First-principles data

Calculations on AuIr3Y4 in P4/mmm (+2% axial strain in the [100] direction) with r²SCAN yield a volume of 20.8 Å³ per atom.
With MACE-MPA-0+D3(BJ) (machine-learned potential), we obtain for CaZn2O3 in P3m1 a volume of 13.9 Å³ per atom.
Calculations on HI3 in P2_1/m (pressurized to 3 GPa) with rev-vdW-DF2 yield a volume of 29.6 Å³ per atom.
With SevenNet-l3i5 (machine-learned potential), we obtain for Sc2AsSb in Fd-3m a volume of 22.9 Å³ per atom.
With r²SCAN, we obtain for Zn2SSe in Cmc2_1 a volume of 21.1 Å³ per atom.
With HSE, we obtain for ZnCsP in P-6m2 a volume of 28.7 Å³ per atom.
With PET-OMat-S (machine-learned potential), we obtain for Mo4Hf5 in P-3m1 a volume of 19.0 Å³ per atom.
Calculations on Al2FeLa3O9 in Cmmm with GGA-PBEsol (remark: doubtful) yield a volume of 10.8 Å³ per atom.
Calculations on Al6BAs7 in R3m (+1.5% (0001) biaxial strain) with GGA-PBEsol yield a volume of 22.1 Å³ per atom.
Calculations on Al4Ir2Mn in R-3m with DFT-LDA yield a volume of 14.3 Å³ per atom.
Calculations on AlTaTi2 in P4/mmm with mBEEF yield a volume of 16.5 Å³ per atom.
With GFN1-xTB (tight binding), we obtain for W2NbS5Te in Cm (-0.5% (010) biaxial strain) a volume of 17.1 Å³ per atom.
Calculations on SnTaZrSe6 in Cm with rVV10 yield a volume of 25.8 Å³ per atom.
With optPBE-vdW, we obtain for SrScAgTe3 in C2/m a volume of 30.7 Å³ per atom.
With r²SCAN, we obtain for TiCuTlS3 in P2_1/m a volume of 20.8 Å³ per atom.
Calculations on BaSn2Te3 in P-3m1 (P3m1 order with 17% unlike pairs) with r²SCAN yield a volume of 36.1 Å³ per atom.
Calculations on TiZr3C2Ge2 in P3m1 with r²SCAN yield a volume of 15.8 Å³ per atom.
Calculations on BiSnCaBaO6 in F-43m with GGA-PBEsol yield a volume of 14.9 Å³ per atom.
Calculations on CSi4 in I41/amd with HSE yield a volume of 15.7 Å³ per atom.
With LAK, we obtain for BeCP2 in I-42d a volume of 19.5 Å³ per atom.
With MACE-MPA-0 (machine-learned potential), we obtain for Cu8Ru in I4/mmm a volume of 12.3 Å³ per atom.
With GGA-PBEsol, we obtain for Al3Ni4W in I4/mmm a volume of 12.3 Å³ per atom.
Calculations on Sc2BC2 in I4/mmm with r²SCAN yield a volume of 11.9 Å³ per atom.
With PET-MAD-S 1.6 (machine-learned potential), we obtain for W13Ta3 in Amm2 (+1% axial strain in the [010] direction) a volume of 16.4 Å³ per atom.